CoSO₄ (cobalt(II) sulfate) [Cmcm] by PBEsol+U => maximum zone-center phonon frequency without the nonanalytic correction 1199 1/cm, wavenumber of the most intense infrared absorption band 972 1/cm, strength of the most intense infrared absorption line normalised to the summed strength of all lines 31 %, integrated molar absorption coefficient of the strongest IR line 1343 km/mol per formula unit, total integrated infrared absorption intensity per unit volume 64.82 km/mol per Å³
Tb₄YN₃ [P6₃/mmc] by DFT (r2SCAN) => maximum zone-center phonon frequency without the nonanalytic correction 499 1/cm, minimum optical vibrational frequency 18 1/cm, vibrational frequency of yttrium moving in phase with its own copies 66 1/cm
Sc₅Ta₂B₁₂ [P2/m] by DFT (r2SCAN) => maximum zone-center phonon frequency without the nonanalytic correction 847 1/cm, minimum optical vibrational frequency 51 1/cm, r.m.s. frequency √⟨ω²⟩ of the vibrational modes 527 1/cm
Ca₃YB₈O₁₅N [P6₃] by DFT (r2SCAN) => maximum zone-center phonon frequency without the nonanalytic correction 1569 1/cm, IR intensity ratio I_max(770–1250 cm⁻¹)/I_total(full spectrum) 18 %, band strength A of the most intense infrared absorption within 770–1250 cm⁻¹ 5135 km/mol per formula unit, summed intensity of all IR-active modes within 770–1250 cm⁻¹ per unit volume 48.33 km/mol per Å³, strongest IR peak position (770–1250 cm⁻¹) 780 1/cm
TaReO6 [P1] by r²SCAN+rVV10 => maximum zone-center phonon frequency without the nonanalytic correction 1044 1/cm, position of the strongest Raman peak between 120 and 400 cm⁻¹ 182 1/cm, Raman scattering efficiency of the strongest peak in the 120–400 cm⁻¹ range 442.3 10⁻⁹ per cm and steradian, fraction of the full spectrum's integrated Raman intensity due to the strongest line from 120 to 400 cm⁻¹ 15 %, Raman efficiency summed over all non-longitudinal modes between 120 and 400 cm⁻¹ 1313.1 10⁻⁹ per cm and steradian
ScTaB4 [Pbam] by DFT (r2SCAN) => maximum zone-center phonon frequency without the nonanalytic correction 967 1/cm, minimum optical vibrational frequency 108 1/cm, r.m.s. frequency √⟨ω²⟩ of the vibrational modes 513 1/cm
tolbachite (copper(II) chloride) [C2/m] by r²SCAN+rVV10 => maximum zone-center phonon frequency without the nonanalytic correction 311 1/cm, wavenumber of the most intense infrared absorption band 282 1/cm, strength of the most intense infrared absorption line normalised to the summed strength of all lines 64 %, integrated molar absorption coefficient of the strongest IR line 166 km/mol per formula unit, total integrated infrared absorption intensity per unit volume 4.08 km/mol per Å³
Ac₃C₄ [Cmmm] by DFT (r2SCAN) => maximum zone-center phonon frequency without the nonanalytic correction 1106 1/cm, minimum optical vibrational frequency 79 1/cm, r.m.s. frequency √⟨ω²⟩ of the vibrational modes 492 1/cm
marcasite-type ruthenium diphosphide by DFT (r2SCAN) => maximum zone-center phonon frequency without the nonanalytic correction 507 1/cm, strength of the most intense infrared absorption line normalised to the summed strength of all lines 42 %, integrated molar absorption coefficient of the strongest IR line 1128 km/mol per formula unit, total integrated infrared absorption intensity per unit volume 60.75 km/mol per Å³, wavenumber of the most intense infrared absorption band 271 1/cm
CsYCoS₃ [Cmcm] by PBEsol+U => maximum zone-center phonon frequency without the nonanalytic correction 330 1/cm, wavenumber of the most intense infrared absorption band 209 1/cm, strength of the most intense infrared absorption line normalised to the summed strength of all lines 31 %, integrated molar absorption coefficient of the strongest IR line 640 km/mol per formula unit, total integrated infrared absorption intensity per unit volume 13.07 km/mol per Å³
ScRu₄B₄ [I4₁/acd] by DFT (r2SCAN) => maximum zone-center phonon frequency without the nonanalytic correction 819 1/cm, minimum optical vibrational frequency 67 1/cm, vibrational frequency of scandium moving in phase with its own copies 142 1/cm
LaPd₂Cd₃ [P6/mmm] by DFT (r2SCAN) => maximum zone-center phonon frequency without the nonanalytic correction 209 1/cm, minimum optical vibrational frequency 46 1/cm, vibrational frequency of lanthanum moving in phase with its own copies 72 1/cm